{"formula": "LiMn3S6", "sg": "C2/m, no. 12", "xc": "DFT-r2SCAN", "mean atoms-in-molecules (AIM) charge on Li [e]": 0.90, "mean atoms-in-molecules (AIM) charge on Mn [e]": 1.36, "mean atoms-in-molecules (AIM) charge on S [e]": -0.83}
{"formula": "Nb6RuPd", "sg": "Pm-3, no. 200", "xc": "DFT-r2SCAN", "mean atoms-in-molecules (AIM) charge on Nb [e]": 0.57, "mean atoms-in-molecules (AIM) charge on Ru [e]": -1.79, "mean atoms-in-molecules (AIM) charge on Pd [e]": -1.64}
{"formula": "Cs2KNp2S7", "sg": "I4/mmm, no. 139", "xc": "r²SCAN+rVV10", "mean atoms-in-molecules (AIM) charge on Cs [e]": 0.82, "mean atoms-in-molecules (AIM) charge on K [e]": 0.87, "mean atoms-in-molecules (AIM) charge on Np [e]": 2.00, "mean atoms-in-molecules (AIM) charge on S [e]": -0.93}
{"formula": "Mg2Ir6B", "sg": "Fm-3m, no. 225", "xc": "DFT-r2SCAN", "mean atoms-in-molecules (AIM) charge on Mg [e]": 1.66, "mean atoms-in-molecules (AIM) charge on Ir [e]": -0.60, "mean atoms-in-molecules (AIM) charge on B [e]": 0.26}